rVV10 predicts that TaSe₂ (tantalum diselenide) (space group R3̄m, no. 166) (strained +1.12% in shear between [11̄00] and [112̄0]) (remark: without LO-TO splitting) has a highest Γ-point phonon frequency of 251 cm^-1.